We ran DFT-PBEsol on Si at the P position in In3PSb2 (P-3m1) (sublattice concentration 1/4) and found that its DOS within ~0.4 eV of EF is 0.501 states/eV per atom.